At the r2SCAN level, bulk SiGe (F-43m) in which 1.56% of the germanium sites are occupied by beryllium (impurity density 3.7×10²⁰ cm⁻³) (ordered alloy supercell, periodic charge-neutral doping, pristine r2SCAN lattice constants, SOC not included) (remark: not checked against measurements) shows a conduction band energy at the L point with respect to the CBM in the pristine host of 0.421 eV and a change in L-valley energy upon doping, measured from the conduction band edge of -0.003 eV.